First-principles data

Formula & Symmetry & System & Method & Remark & Result \\
\hline
AuBaCdGe2 & I-4m2 & - & HSE06 & - & density of states within about 0.2 eV of the Fermi level 0.225 states/eV per atom \\
As2Na2OSc2 & I4/mmm & - & r2SCAN+rVV10 & - & density of states within about 0.2 eV of the Fermi level 0.067 states/eV per atom \\
BaFeO6Rh & P312 & at 4.5 GPa & PBEsol+SOC & doubtful & density of states within about 0.2 eV of the Fermi level 0.275 states/eV per atom; largest spin moment on one atom 1.740 μB; largest orbital moment on one atom, in size 0.014 μB \\
Au5In & R32 & - & rMS-RPBEl & - & density of states within about 0.2 eV of the Fermi level 0.296 states/eV per atom \\
FeGe2Mg6 & P-62m & - & HSE06 & doubtful: the run may have ended in a false, metastable or unconverged electronic or spin state & density of states within about 0.2 eV of the Fermi level 0.319 states/eV per atom; spin polarisation near the Fermi level -4.89 %; largest spin moment on one atom 2.909 μB \\
LiMnPd2 & Fm-3m & - & WC & - & density of states within about 0.2 eV of the Fermi level 0.293 states/eV per atom; mean Fermi velocity 6.417 10⁵ m/s; spin polarisation near the Fermi level -5.25 %; largest spin moment on one atom 3.727 μB \\
Ba2CuPtSb2 & P-6m2 & - & PBEsol & - & density of states within about 0.2 eV of the Fermi level 0.444 states/eV per atom \\
CrLaRh6 & P4/mmm & - & HSE06 & - & density of states within about 0.2 eV of the Fermi level 0.638 states/eV per atom; shear modulus (Hill average) 88.15 GPa; Young's modulus (Hill average) 229.5 GPa; elastic constant C11 315.4 GPa; elastic constant C12 157.4 GPa; elastic constant C13 135.6 GPa \\
Al4Ge2La2Ni & I4/mmm & - & HSE06 & - & density of states within about 0.2 eV of the Fermi level 0.344 states/eV per atom \\
Rh4Y3Zr & P4/mmm & - & MS-B86bl & doubtful: the k-mesh, or the interpolation on it, may be too coarse & density of states within about 0.2 eV of the Fermi level 0.499 states/eV per atom \\
Nb3Ni2 & P63/mmc & +1.12% shear strain between [11-20] and [0001] & HSEsol & - & density of states within about 0.2 eV of the Fermi level 0.817 states/eV per atom \\
NbMo & Pm-3m & - & optB88-vdW & - & density of states within about 0.2 eV of the Fermi level 0.590 states/eV per atom; mean Fermi velocity 8.557 10⁵ m/s \\